Calculated properties

With DFT (r2SCAN), we obtain for BaGeF4 (Amm2) a ΔE_f of -3.1 eV atom⁻¹.

Calculations on Hg5SSe2Te2 (R3m, No. 160) with DFT-PBEsol yield an elastic constant C44 of 11.81 GPa, a ν (Hill average) of 0.369, a polycrystalline P-wave velocity of 2.875 km s⁻¹, a transverse wave speed c_T in a polycrystalline solid of 1.308 km s⁻¹ and a Debye temperature Θ_D from the average sound velocity of 140.8 K.